Calculated properties

one-shot HSE06 on r2SCAN+rVV10 orbitals and geometries gives an unsupported 5-cation-layer ZrO2 (101) slab cleaved from the tetragonal P42/nmc phase (indexed on a 3.6 × 3.6 × 5.2 Å cell, with 2 × (O replaced by NH) on each face per 45 Å² cell) (remark: not checked against measurements; sensitive to the arrangement of H) an ionisation energy minus that of the adsorbate-free film (taken from the bulk valence band edge, mean of both sides) of -0.90 eV.